Er3Pt (Pnma) | r²SCAN | theoretical density 11 g/cc
SrRh2Ir3 (P6/mmm) | r²SCAN | volume per atom 17.5 Å³ per atom
silver palladium telluride AgPdTe₄ (C2/m, no. 12) | r2SCAN+rVV10 | volume per atom 25.7 Å³ per atom
Ni₇Ir₂Cu₂ intermetallic (P-1, no. 2) | r²SCAN | Ir atomic magnetic moment μ(Ir) 0.61 μB | Cu atomic magnetic moment μ(Cu) 0.07 μB
bismuth cobalt gallium oxide Bi₂CoGaO₆ (Cm, no. 8) | r2SCAN+U | mean Bader charge on bismuth atoms 1.95 e | mean Bader charge on cobalt atoms 1.66 e | mean Bader charge on gallium atoms 1.95 e | mean Bader charge on oxygen atoms -1.25 e
Hf₂Cu₃Ga₄ intermetallic (Cmce, no. 64) | r²SCAN | volume per atom 15.1 Å³ per atom
Y₃MgAgAu₂Al₂ (Amm2, no. 38) | r²SCAN | elastic modulus c11 108 GPa | elastic modulus c12 82.6 GPa | elastic modulus c13 71.7 GPa | elastic modulus c22 127 GPa | elastic modulus c23 52.8 GPa | elastic modulus c33 133 GPa
MnRh2Pt (I-4m2) | r²SCAN | density of states at the Fermi level with spin-orbit coupling 0.80 per eV per atom | cohesive energy including spin-orbit coupling 5.05 eV atom⁻¹
Pr₂H₂SeS (P-3m1, no. 164) | r2SCAN shifted to the HSE06 gap | static refractive index n(0) 2.65 | ε_∞ 7.01 | RI at 589 nm 2.83 | zero-frequency electronic birefringence Δn(0) 0.097 | birefringence at 589 nm 0.143 | constringence 11
Hf3NiCu2Al3 (P-62m) | r²SCAN | ρλ product along the least favorable axis 49.2 ×10⁻¹⁶ Ω m²
CaFeAl₃ intermetallic (Pm-3m, no. 221) | r²SCAN | principal component of the electric field gradient at the calcium site 0.00 ×10²¹ V/m² | principal component of the electric field gradient at the iron site 0.00 ×10²¹ V/m² | principal component of the electric field gradient at the aluminum site -5.94 ×10²¹ V/m² | asymmetry parameter of the electric field gradient at Al 0.00 | modulus of the aluminum nuclear quadrupole coupling e²Qq/h 21.1 MHz | highest-frequency Al NQR line 6.32 MHz
cesium lithium molybdenum bromide CsLiMoBr₆ (C2, no. 5) | HSE | computed E_g (direct) 1.31 eV
FeNi₈Pt₂ intermetallic (C2/m, no. 12) | r²SCAN | NN Ni–Ni separation 2.45 Å | minimum Fe–Ni interatomic distance 2.47 Å | minimum Ni–Pt interatomic distance 2.51 Å
lanthanum manganese boride LaMnB₄ (Pbam, no. 55) | r²SCAN | mean Bader charge on lanthanum atoms 1.56 e | mean Bader charge on manganese atoms 0.75 e | mean Bader charge on boron atoms -0.58 e
barium strontium palladium silicide BaSrPd₄Si₂ (P-6m2, no. 187) | r²SCAN | mean Bader charge on barium atoms 1.26 e | mean Bader charge on strontium atoms 1.42 e | mean Bader charge on palladium atoms -0.75 e | mean Bader charge on silicon atoms 0.16 e
Sr₅(PO₄)₃Br (P6₃/m, no. 176) | r2SCAN+SOC | r2SCAN+SOC band gap 5.79 eV
Ag(VO)₂(PO₄)₂ (P2₁/c, no. 14) | r2SCAN+U | principal component of the electric field gradient at the silver site -5.42 ×10²¹ V/m² | asymmetry parameter of the electric field gradient at Ag 0.61
Si(CN₂)₂ (Pn-3m, no. 224) | r²SCAN (remark: elastically unstable) | elastic modulus c11 109 GPa | elastic modulus c12 111 GPa | elastic modulus c44 -3.1 GPa
lanthanum nickel arsenide La₃Ni₄As₄ (Immm, no. 71) | r²SCAN | mean ε2 over 800–2500 nm (interband only, no Drude term) 28
Cs4Ga2Se5 (P-1) | r2SCAN+rVV10 | number of 5p electrons per cesium atom in filled states 6.0 | mean energy of the filled cesium 5p states measured from the valence band edge -8.06 eV | number of 4s electrons per gallium atom in filled states 1.0 | mean energy of the filled gallium 4s states measured from the valence band edge -6.56 eV | number of 4p electrons per gallium atom in filled states 1.8 | number of 4p electrons per selenium atom in filled states 4.9
neptunium chloride NpCl₅ (I4/m, no. 87) | r2SCAN+rVV10 | maximum spin moment within an atomic sphere 2.14 μB
Sc2PtCu (Fm-3m) | r²SCAN | 400–700 nm absorption cross section per volume of a sphere in water in the small-particle limit 28 μm²/μm³ | 700–1350 nm absorption cross section per volume of a sphere in water in the small-particle limit 7.1 μm²/μm³
potassium sodium protactinium selenide K₂NaPaSe₄ (P2/m, no. 10) | HSE | computed bandgap energy 2.32 eV
Zr6TaRh5 (Immm) | r²SCAN | reflectivity at 450 nm 53 % | reflectivity at 550 nm 58 % | reflectivity at 633 nm 62 % | reflectivity at 650 nm 63 %